Formula	Case	Method	Length of the new Ge-Si bond in the product [Å]	Length of the new Ge-H bond in the product [Å]
H-terminated Si(001)-(2×1) with nonrebonded SB steps	reaction GeH2(g) + H* → GeH3* (insertion in a surface bond) at a surface Si atom at a step's edge, slab model with a 4.73 nm² lateral cell	r2SCAN+rVV10	2.39	1.52